Al$_9$BaNi$_2$ (space group #191) by r2SCAN → electrical resistivity at 300 K 25.4 uOhm cm